At the HSE level, a (100)-oriented surface of Pd2SnTi (No. 139) (film 8.5 angstroms in thickness) shows a WF of 4.41 eV.
At the TM level, a film, in (100) orientation, of InPt4 (film thickness ~9 Å, {310}-oriented with respect to the parent cubic axes, Ir in place of the outermost Pt) shows a WF of 4.88 eV.